{"compound": "gas-phase proton-transfer reaction TaH₂F₃ + H₂ → TaH₃F₂ + HF", "method": "ωB97M-V//ωB97X-D3(BJ)", "remark": "this method missed its lab check on activation energies; the saddle lies below the separated products", "activation enthalpy at 298 K relative to the separated reactants on the singlet surface [kJ mol⁻¹]": 136.8}
{"compound": "gas-phase abstraction Ni(Me-amd)2 + OH → Ni(CH3NC(CH2)NCH3)(Me-amd) + H2O", "system": "Me-amd: N,N'-dimethylacetamidinate", "method": "PW6B95-D3(BJ)//ωB97X-D3(BJ)", "remark": "the same calculation in ωB97M-V missed its lab check on activation energies", "activation enthalpy at 298 K relative to the separated reactants on the doublet surface [kJ mol⁻¹]": -68.0}
{"compound": "the gas-phase ligand exchange Rh(hfac)(CO)2 + SiH(CH3)3 → RhH(CO)2 + Si(CH3)3(OC(CF3)(CHC(CF3)(O)))", "system": "hfac: hexafluoroacetylacetonate", "method": "PW6B95-D3(BJ)//ωB97X-D3(BJ)", "remark": "not checked against measurements", "activation enthalpy at 298 K relative to the separated reactants on the singlet surface [kJ mol⁻¹]": 91.4}
{"compound": "the gas-phase ligand exchange Rh(Me-amd)(CO)2 + Si2H6 → RhH(CO)2 + CH3NC(CH3)N(CH3)SiH2SiH3", "system": "Me-amd: N,N'-dimethylacetamidinate", "method": "ωB97M-V//ωB97X-D3(BJ)", "remark": "not checked against measurements; the saddle lies below the separated products", "activation enthalpy at 298 K relative to the separated reactants on the singlet surface [kJ mol⁻¹]": 37.3}
{"compound": "the gas-phase protolysis WH(CH3)5 + H2 → WH2(CH3)4 + CH4", "method": "PW6B95-D3(BJ)//ωB97X-D3(BJ)", "remark": "the same calculation in ωB97M-V missed its lab check on activation energies", "activation enthalpy at 298 K relative to the separated reactants on the singlet surface [kJ mol⁻¹]": 31.1}
{"compound": "gas-phase proton-transfer reaction Si(OCH₃)₄ + HI → SiI(OCH₃)₃ + CH₃OH", "method": "ωB97M-V//ωB97X-D3(BJ)", "remark": "this method missed its lab check on activation energies", "activation enthalpy at 298 K relative to the separated reactants on the singlet surface [kJ mol⁻¹]": 76.1}
{"compound": "gas-phase addition of CH₃OH to OsO₄ to form OsO₃(CH₃O)(OH)", "method": "PBE0-D3(BJ)//ωB97X-D3(BJ)", "remark": "not checked against measurements", "activation enthalpy at 298 K relative to the separated reactants on the singlet surface [kJ mol⁻¹]": 90.8}
{"compound": "gas-phase abstraction W((CH3)3CN)2(N(CH3)2)2 + CH3 → W(CH3C(CH2)(CH3)N)((CH3)3CN)(N(CH3)2)2 + CH4", "method": "ωB97M-V//ωB97X-D3(BJ)", "remark": "this method missed its lab check on activation energies", "activation enthalpy at 298 K relative to the separated reactants on the doublet surface [kJ mol⁻¹]": 47.6}
{"compound": "gas-phase protolysis MoH2(EtCp)2 + HCl → MoH(EtCp)2Cl + H2", "method": "r2SCAN-D4//ωB97X-D3(BJ)", "remark": "the same calculation in ωB97M-V missed its lab check on activation energies", "activation enthalpy at 298 K relative to the separated reactants on the singlet surface [kJ mol⁻¹]": 95.5}
{"compound": "gas-phase protolysis Ru(CH3)Cp(CO)2 + HCOOH → Ru(HCOO)(CH3)(CO)2 + CpH", "method": "r2SCAN-D4//ωB97X-D3(BJ) (ωB97X-V for some structures)", "remark": "the same calculation in ωB97M-V missed its lab check on activation energies; part of the path wasn't followed, so the barrier may be higher", "activation enthalpy at 298 K relative to the separated reactants on the singlet surface [kJ mol⁻¹]": 108.7}
{"compound": "Nb(N(CH₃)₂)5(g) + N₂H₄(g) → Nb(N(CH₃)₂)4(NH₂NH)(g) + HN(CH₃)₂(g)", "method": "PW6B95-D3(BJ)//ωB97X-D3(BJ)", "remark": "the same calculation in ωB97M-V missed its lab check on activation energies", "activation enthalpy at 298 K relative to the separated reactants on the singlet surface [kJ mol⁻¹]": 30.2}
{"compound": "gas-phase proton-transfer reaction Hf(OH)₃Cl + H₂O → Hf(OH)₄ + HCl", "method": "CCSD(T)//ωB97X-D3(BJ)", "remark": "the same calculation in ωB97M-V missed its lab check on activation energies; the saddle lies below the separated products; its basis overbinds saddles with such heavy atoms, so the barrier is probably too low", "activation enthalpy at 298 K relative to the separated reactants on the singlet surface [kJ mol⁻¹]": 21.1}
{"compound": "gas-phase proton-transfer reaction TaI₅ + HBr → TaBrI₄ + HI", "method": "PBE0-D3(BJ)//ωB97X-D3(BJ)", "remark": "the same calculation in ωB97M-V missed its lab check on activation energies", "activation enthalpy at 298 K relative to the separated reactants on the singlet surface [kJ mol⁻¹]": -1.2}
{"compound": "the gas-phase protolysis MoO2(acac)2 + N2H4 → MoO2(NH2NH)(acac) + Hacac", "system": "Hacac: acetylacetone (enol), acac: acetylacetonate", "method": "ωB97M-V//ωB97X-D3(BJ)", "remark": "this method missed its lab check on activation energies; the saddle lies below the separated products", "activation enthalpy at 298 K relative to the separated reactants on the singlet surface [kJ mol⁻¹]": 8.9}
{"compound": "gas-phase protolysis TaH3Cp2 + PH3 → TaH3(PH2)Cp + CpH", "method": "r2SCAN-D4//ωB97X-D3(BJ)", "remark": "the same calculation in ωB97M-V missed its lab check on activation energies", "activation enthalpy at 298 K relative to the separated reactants on the singlet surface [kJ mol⁻¹]": 202.5}
{"compound": "the gas-phase protolysis GeH(OH)3 + H2O → Ge(OH)4 + H2", "method": "r2SCAN-D4//ωB97X-D3(BJ)", "remark": "the same calculation in ωB97M-V missed its lab check on activation energies", "activation enthalpy at 298 K relative to the separated reactants on the singlet surface [kJ mol⁻¹]": 124.9}
{"compound": "gas-phase reaction of the precursor Rh(C₂H₄)₂(acac) with the co-reactant GeH₄, giving RhH(C₂H₄)₂(GeH₃)(acac) by oxidative addition", "system": "acac: acetylacetonate", "method": "PW6B95-D3(BJ)//ωB97X-D3(BJ)", "remark": "the same calculation in ωB97M-V missed its lab check on activation energies", "activation enthalpy at 298 K relative to the separated reactants on the singlet surface [kJ mol⁻¹]": 39.0}
{"compound": "formation of IrH₂(NH₂)(PF₃)₃ from IrH(PF₃)₃ and NH₃ by gas-phase oxidative addition", "method": "PBE0-D3(BJ)//ωB97X-D3(BJ)", "remark": "the same calculation in ωB97M-V missed its lab check on activation energies; a lower saddle may exist; strong spin-orbit coupling is left out", "TS enthalpy relative to isolated reactants (triplet surface, T = 298 K) [kJ mol⁻¹]": 287.6}
{"compound": "gas-phase exchange SiH(N(CH₃)₂)3 + Zn(C₂H₅)₂ = Si(CH₂CH₃)(N(CH₃)₂)3 + ZnH(C₂H₅)", "method": "r2SCAN-D4//ωB97X-D3(BJ)", "remark": "not checked against measurements", "activation enthalpy at 298 K relative to the separated reactants on the singlet surface [kJ mol⁻¹]": 87.0}
{"compound": "gas-phase proton-transfer reaction Ga(CH₃)I₂ + HI → GaI₃ + CH₄", "method": "PBE0-D3(BJ)//ωB97X-D3(BJ)", "remark": "the same calculation in ωB97M-V missed its lab check on activation energies", "activation enthalpy at 298 K relative to the separated reactants on the singlet surface [kJ mol⁻¹]": 35.3}
{"compound": "formation of IrH(SiH₂Cl)Cl(CO)₃ from IrH(CO)₃ and SiH₂Cl₂ by gas-phase oxidative addition", "method": "PW6B95-D3(BJ)//ωB97X-D3(BJ)", "remark": "the same calculation in ωB97M-V missed its lab check on activation energies", "activation enthalpy at 298 K relative to the separated reactants on the singlet surface [kJ mol⁻¹]": 56.5}
{"compound": "gas-phase abstraction MoH2(EtCp)2 + OH → MoH2(cyclo[C(CH2CH2)CHCHCHCH])(EtCp) + H2O", "method": "PBE0-D3(BJ)//ωB97X-D3(BJ)", "remark": "the same calculation in ωB97M-V missed its lab check on activation energies", "activation enthalpy at 298 K relative to the separated reactants on the doublet surface [kJ mol⁻¹]": -10.8}
{"compound": "gas-phase oxidative addition Mo(EtCp)2 + HCl → MoH(EtCp)2Cl", "method": "r2SCAN-D4//ωB97X-D3(BJ)", "remark": "the same calculation in ωB97M-V missed its lab check on activation energies", "TS enthalpy relative to isolated reactants (triplet surface, T = 298 K) [kJ mol⁻¹]": -24.7}
{"compound": "gas-phase addition of HBr to OsO₄ to form OsO₃(OH)Br", "method": "PBE0-D3(BJ)//ωB97X-D3(BJ)", "remark": "not checked against measurements", "activation enthalpy at 298 K relative to the separated reactants on the singlet surface [kJ mol⁻¹]": 69.6}
{"compound": "the gas-phase ligand exchange WO(CH3)F3 + Al(CH3)3 → WO(CH3)2F2 + Al(CH3)2F", "method": "PW6B95-D3(BJ)//ωB97X-D3(BJ) (ωB97X-V for some structures)", "remark": "not checked against measurements; the saddle lies below the separated products", "activation enthalpy at 298 K relative to the separated reactants on the singlet surface [kJ mol⁻¹]": -56.9}
{"compound": "gas-phase addition Mo((CH3)3CN)2Cl2 + BCl3 → Mo(BCl2NC(CH3)3)((CH3)3CN)Cl3", "method": "PW6B95-D3(BJ)//ωB97X-D3(BJ)", "remark": "not checked against measurements", "activation enthalpy at 298 K relative to the separated reactants on the singlet surface [kJ mol⁻¹]": 3.3}
{"compound": "ligand-exchange pathway from SiF₂(CH₂CH₃)₂ + Zn(C₂H₅)₂ to SiF(CH₂CH₃)₃ + Zn(C₂H₅)F in the gas phase", "method": "PW6B95-D3(BJ)//ωB97X-D3(BJ)", "remark": "not checked against measurements", "activation enthalpy at 298 K relative to the separated reactants on the singlet surface [kJ mol⁻¹]": 98.3}
{"compound": "gas-phase proton-transfer reaction MoCl₃I₂ + HI → MoCl₂I₃ + HCl", "method": "PW6B95-D3(BJ)//ωB97X-D3(BJ)", "remark": "the same calculation in ωB97M-V missed its lab check on activation energies", "activation enthalpy at 298 K relative to the separated reactants on the doublet surface [kJ mol⁻¹]": 14.1}
{"compound": "insertion channel of the gas-phase SiHCl + GeCl₄ reaction leading to GeCl₃SiHCl₂", "method": "r2SCAN-D4//ωB97X-D3(BJ)", "remark": "the same calculation in ωB97M-V missed its lab check on activation energies", "activation enthalpy at 298 K relative to the separated reactants on the singlet surface [kJ mol⁻¹]": -15.0}
{"compound": "gas-phase oxidative addition MoHCp(CO)2 + SiH2Cl2 → MoH(SiH2Cl)CpCl(CO)2", "method": "ωB97M-V//ωB97X-D3(BJ)", "remark": "this method missed its lab check on activation energies", "activation enthalpy at 298 K relative to the separated reactants on the singlet surface [kJ mol⁻¹]": -51.2}
{"compound": "gas-phase reaction Ru(acac)2(CO) + SiH3OH → RuH(OSiH3)(acac)2(CO)", "system": "second reactant: a molecular model of a lone silanol, in its smallest model; surface modeled: silica; acac: acetylacetonate", "method": "r2SCAN-D4//ωB97X-D3(BJ)", "remark": "not checked against measurements", "activation enthalpy at 298 K relative to the separated reactants on the singlet surface [kJ mol⁻¹]": 81.9}
{"compound": "ligand-exchange pathway from HfH₃(CH₃O) + AlH₃ to HfH₄ + AlH₂(CH₃O) in the gas phase", "method": "PBE0-D3(BJ)//ωB97X-D3(BJ)", "remark": "not checked against measurements; the saddle lies below the separated products", "activation enthalpy at 298 K relative to the separated reactants on the singlet surface [kJ mol⁻¹]": -59.4}